First-principles data

## excess Rh atom in non-crystalline Zr41Si11N48, seeded in the largest open-volume sites and relaxed, site-averaged
r2SCAN results
remark: this method missed its lab check; a learned potential made the glass; single hops understate the barrier to diffusion
Em of the easiest single hop: 1.06 eV
saddle-point solution energy of the lowest-barrier hop vs. bulk Rh: 0.84 eV

## Pt_6 on hydroxylated α-Al2O3(0001) (15.3 bridging OH nm⁻²), energetically best mounded or standing shape
r2SCAN+rVV10 results
d_min(Pt-Pt) in the cluster: 2.41 angstrom
shortest adsorbate–O(surface) distance: 2.16 angstrom
cluster charge by Bader (QTAIM) partitioning: -0.25 e
Hirshfeld-partitioned net spin moment on the supported cluster: 2.1 μB
cluster–substrate binding energy excluding the relaxation of the detached cluster (positive = bound): 4.20 eV

## gaseous MoO, name: molybdenum monoxide
CCSD(T)//ωB97X-D3(BJ) results
remark: not checked against measurements; a ground state's spin is unsure
adiabatic electron affinity (AEA): 1.24 eV
anion vertical detachment energy: 1.23 eV

## an N dangling bond (backed by two Si) near the interface of nitrided SiO2 on Si(001), 1.9 Å into the amorphous SiO2 from interface 2, total charge 0, reaction: N-H + H′2 → N-H′ + HH′
r2SCAN + harmonic transition-state theory results
remark: one path at one site in one model; only H's modes are counted; no tunnelling; the same calculation in HSE06 missed its lab check
factor by which the forward reaction is faster with hydrogen than with deuterium at 125 °C: 2.7
factor by which the forward reaction is faster with hydrogen than with deuterium at 400 °C: 2.4
factor by which the reverse reaction is faster with hydrogen than with deuterium at 125 °C: 2.7
factor by which the reverse reaction is faster with hydrogen than with deuterium at 400 °C: 2.4

## amorphous In-Ga-Zn-O (In:Ga:Zn = 2:3:1), nearest metal to an H on metal at an O vacancy holding one H (charge -1; with two electrons trapped on metals)
LAK on r2SCAN geometries results
remark: such values missed their lab check; a learned potential made the glass; most sites may ionize in a larger cell; some sites include a lasting rearrangement of the glass; most sites are probably less stable than at charge +1
⁷¹Ga nuclear quadrupole coupling constant C_Q (mean absolute value, 6 sites with Ga in that position): 20.8 MHz
magnitude of the weakest ⁷¹Ga NMR quadrupolar coupling C_Q among 6 such Ga sites: 14.3 MHz
absolute ⁷¹Ga C_Q (highest of 6 sites where that metal is Ga): 37.7 MHz
1σ spread in the absolute ⁷¹Ga quadrupole coupling constant C_Q across 6 sites where the atom is Ga: 9.0 MHz

## bare Ru(0001) slab, reaction RuO4 → RuO3* + O* at a full inhibitor layer of benzotriazole (bound by benzotriazole → C6H5N3*; 1.9 per nm²), less one molecule per cell,, slab cell with a surface area of 1.57 nm²
r2SCAN+rVV10 results
remark: not checked against measurements; from a constrained structure, not a true saddle
transition-state energy relative to the separated reactants: -5.18 eV
ETS(inhibited) − ETS(uninhibited), each at its best site: 0.08 eV

## Si (silicon), carbon-nitrogen pair (C(Si)–N(i)), charge +1, Cs symmetry, atom: the defect's C, with 4 Si as neighbours
r2SCAN results
largest principal self-force constant with all other atoms frozen: 19.2 eV/Å²
intermediate principal value of the onsite force-constant tensor Φii (all other atoms clamped): 12.4 eV/Å²
on-site force constant along the softest direction (all other atoms fixed): 11.3 eV/Å²

## gas-phase dissociative electron attachment e⁻ + Se(OEt) → Se⁻ + OEt
B2GP-PLYP-D3(BJ)//ωB97X-D3(BJ) results
remark: not checked against measurements; a structure keeps a stray imaginary mode
thermochemical threshold Eth(0 K): 0.45 eV